Simulation summary

O vacancy near the interface of amorphous HfO2 on monolayer MoS2, 6.1 Å deep in the a-HfO2 layer measured from interface 2, bonded to 3 Hf; TASK (remark: one site in one model; one charge is only metastable; not converged with the cell's size; a lower structure may be missing; the same calculation in HSE06 missed its lab check); ε(+2/+1) − E_VBM (monolayer MoS2) 3.72 eV; ε(+2/0) − E_VBM (monolayer MoS2) 3.37 eV